With r2SCAN meta-GGA, we obtain for hexagonal hafnium diboride (+2.25% biaxial strain in the (10-10) plane, other dimensions held) a mean distance to the closest neighbouring atom of 2.052 angstrom, a min. Hf–1NN distance of 2.540 angstrom and a longest Hf bond length in the first coordination shell of 2.560 angstrom. Calculations on CdSn4Se5 [I4] (on the lattice of Sn4GeSe5) with DFT (PBEsol) yield a mean distance to the closest neighbouring atom of 2.879 angstrom and a Cd-site bond length averaged over the 5 nearest neighbours of 2.864 angstrom.